First-principles data

Sm2O2Se in P-3m1, electrons by r2SCAN + SOC => thermoelectric power at 600 K and a carrier density of 1e+18 cm⁻³ -581 μV/K, thermoelectric power at 600 K and a carrier density of 1e+19 cm⁻³ -384 μV/K, thermoelectric power at 600 K and a carrier density of 1e+20 cm⁻³ -196 μV/K, thermoelectric power at 600 K and a carrier density of 1e+21 cm⁻³ -63 μV/K